{"compound": "a free-standing (110) film of 6 cation layers cut from rutile (P42/mnm) TiO2", "system": "2×1 cell, bare, doped with 2 Lu for Ti and 1 O vacancy per 38 Å² cell, dopants in the outermost cation layer", "method": "one-shot HSE06 on r2SCAN+rVV10 orbitals and geometries", "remark": "not checked against measurements", "solution energy (taking up bixbyite Lu2O3 and giving off rutile TiO2) [eV per Lu]": 0.523}